ordered Mg0.75Hg0.25S in Cmmm was studied in TPSS, where its volume per atom equals 18.9 A^3/atom.
Within Hartree-Fock, ordered Cd0.25Zn0.75O in R3m (-0.8% biaxial strain parallel to (11-20)) is found to have a volume per atom of 13.1 A^3/atom.